Simulation summary

rhombohedral Al5 As10 B2 Ga3 (space group R3m) by GGA-PBEsol (remark: doubtful: it includes the strain energy of another functional's geometry) => mixing enthalpy with respect to R3m Ga4BAs5 and R3m Al4BAs5 2.570 meV per atom